{"formula": "GeIrSe", "sg": "P2_1/c, monoclinic", "case": "(1 0 0) surface plane", "xc": "r2SCAN+rVV10", "ionization potential (IP) [eV]": 5.59}
{"formula": "Cu2Hg3Ga2S2Cl6", "sg": "P-1, triclinic", "case": "(1 0 -1) surface plane", "xc": "DFT-r2SCAN", "ionization potential (IP) [eV]": 5.47}
{"formula": "ZnSnN2", "sg": "P-4m2, tetragonal", "case": "(1 1 2) surface plane", "xc": "DFT-r2SCAN", "ionization potential (IP) [eV]": 5.55}
{"formula": "InGa3N4", "sg": "I-42m", "case": "(102) surface", "xc": "DFT-r2SCAN", "ionization potential (IP) [eV]": 5.69}